crystal & system & theory & remark & segregation energy from the same sort of site in bulk NiSi (negative if bound) (most stable site) [eV] \\
\hline
Si substituting for Ni at the (111) twin boundary in MnP-type NiSi & 0.88 solute atoms per nm² & RPBE & not checked against measurements & -1.17 \\